Simulation summary

- V_O+N near the interface of the La-doped HfO2/SiO2 stack on Si(001), 0.2 Å on the HfO2 side of interface 2, the first interface of SiO2 with HfO2: r2SCAN (remark: one site in one model; includes a wider rearrangement of the stack; a lower structure may be missing; not checked against measurements) Eb vs. free N atom (EF = EV of Si, positive if bound) 3.35 eV, dissociation energy to release a free N atom with the Fermi level at midgap of Si (positive if bound) 4.49 eV, energy gained on binding a free nitrogen atom when the Fermi level lies at the conduction band minimum of silicon 5.63 eV
- MgZn3Se4 (P-43m), Sn on Zn's site, an ordered alloy: DD-RSH-CAM zero-phonon energy for hole capture at a centre of charge +1 1.72 eV, Franck–Condon shift for hole capture at charge +1 0.58 eV, average vibrational quantum for hole capture by a center of charge +1 23 meV, lower-bound estimate of the Huang–Rhys parameter S for hole trapping in charge state +1 25.8, classical barrier height Eb for nonradiative h⁺ capture at q = +1 0.56 eV, peak emission energy Eem for hole capture at charge +1 (if radiative) 1.14 eV
- uncovered (110) face of molybdenum, band of the antisymmetric deformation of CH3 bonded to three Mo (mixed with the umbrella of CH3 bonded to three Mo; the lower in wavenumber of 2 such; one mode per cell) at the reacting site after the step OMe* → O* + CH3* (earlier: OMe is adsorbed alone), supercell cross-section 1.1 nm²: PBEsol (remark: such values missed their lab check in r2SCAN+rVV10; the product may have lower forms) band position (harmonic approximation) 1168 1/cm
- c-BAs, palladium diffusing interstitially, path: the lowest for long-range travel, charge 0: HSE06 (remark: not checked against measurements) Em 1.08 eV, activation volume for migration (positive when the barrier increases with pressure) -0.7 Å³, strain derivative of the migration barrier for biaxial strain in the (001) plane (tensile positive) 9 meV/%, smallest signed change in migration barrier per unit tensile strain over all orientations, uniaxial stress along [110] -16 meV/%, max. dE_m/dε over orientations (uniaxial stress ∥ [110], tensile ε > 0) 25 meV/%
- near-interfacial V_O defect containing 2 added H atoms, a-HfO2 on a-InGaZn4O7, distance from interface 1 into the amorphous InGaZn4O7: 2.7 Å: r2SCAN (remark: one site in one model; the passivant doesn't stay bonded at the defect; this method missed its lab check) anharmonic oxygen-hydrogen stretching wavenumber, charge +4 2937 1/cm
- clean AlAs(110), gain peak (mostly the symmetric C-H stretch of CH3 bonded to C) in the infrared difference spectrum (after less before, reacting groups only, field normal to the surface, 20 cm-1 line width) of the step AsH2C(CH3)3(g) → AsHC(CH3)3* + H* (at two bonded surface atoms (bare Al and bare As)), 1.4 nm² cell: r2SCAN+rVV10 (remark: not checked against measurements; the product may have lower forms) IR intensity increase ΔI per cell, as one line of the same peak height 49 km/mol
- a-HfSiO4, reaction Si-O + CH3OH → Si-OCH3 + H-O of one molecule with one Si-O bond, one typical bond, r(Si–O) = 1.66 Å, CN(attacked Si) = 4 O, CN(leaving O) = 1 Si + 2 Hf, θ at O = 100°, 101° relative to the bond: PBE0-D3(BJ) on r2SCAN+rVV10 geometries (remark: a learned potential made the glass) theoretical Γ-point band gap of the cell before the molecule is introduced 6.57 eV, theoretical Eg(Γ) of the cell in the reactant complex 6.65 eV, theoretical cell bandgap at the Γ point after the reaction 6.63 eV
- isolated Pb atom on substrate-free 1H-MoS2 single layer with two side-by-side through-thickness S divacancies, transition state for permeation through the layer: r2SCAN+rVV10 vertical distance from the sheet midplane 0.00 angstrom, q_Bader(Pb) -0.11 e, atomic moment of lead by Hirshfeld analysis 0.00 μ_B, total magnetization 0.0 μ_B, closest Pb–Mo distance 2.52 angstrom, sheet distortion energy (E_dist) 4.18 eV
- monoclinic Ga2O3, defect pair of iron replacing gallium and zinc replacing gallium, charge 0, spin 2, on the Ga site with 4 O at a mean 1.84 Å and the Ga site with 6 O at a mean 2.00 Å, about C1 symmetry, nucleus: O with 3 Ga at 1.86 to 2.06 Å and 1 Fe at 2.13 Å, 2.13 Å from the atom with the most spin: DD-PBE0 on HSE06 geometries a_iso(¹⁷O) -10.7 MHz, ¹⁷O anisotropic HFCC A_aniso (A∥ = A_iso + 2A_aniso) -2.98 MHz, ¹⁷O nuclear quadrupole coupling e²Qq/h -2.19 MHz, atomic spin population (Voronoi partitioning) 0.059 electrons
- monoclinic HfO2 (P21/c), Ca on Hf's site next to F on O's site, charge 0, spin 1/2, on the O site with 3 Hf at a mean 2.08 Å, about C1 symmetry, nucleus: O with 1 O at 2.13 Å and 4 Hf at 2.21 to 2.34 Å, 2.13 Å from the atom with the most spin: DD-PBE0 on HSE06 geometries (remark: this charge is never the stable one) a_iso(¹⁷O) -67.3 MHz, ¹⁷O anisotropic HFCC A_aniso (A∥ = A_iso + 2A_aniso) -58.4 MHz, ¹⁷O nuclear quadrupole coupling e²Qq/h -5.70 MHz, atomic spin population (Voronoi partitioning) 0.356 electrons
- α-cristobalite SiO2(101) surface with 4.9 single silanol groups per nm², band of the wag of CH2 bonded to C and Mo (mixed with the rock of CH3 bonded to C; one mode per cell) at the reacting site after the step O-MoCl4* + AlEt3 → O-MoEtCl3* + AlEt2Cl (earlier: MoCl5 binds at O-H and loses Cl as HCl), supercell cross-section 1.6 nm²: r2SCAN+rVV10 (remark: not checked against measurements; the product may have lower forms) infrared intensity per cell for polarization perpendicular to the surface 1.3 km/mol
- Ru(0001) with one hcp-bound O atom per four top-layer Ru atoms (2×2 periodicity), Br atom (in Br3Ti; bonded to Ti, and to Ru of the surface) of reacted TiBr4 (split into Br3Ti (on O and Ru) and Br (on Ru)), 0.99 nm⁻² coverage: r2SCAN ΔSCF on r2SCAN+rVV10 geometries (remark: its lab check passed, but had no case like this; other products may be lower) Br 3d5/2 BE (vs. EF, one-point calibration to experiment) 68.97 eV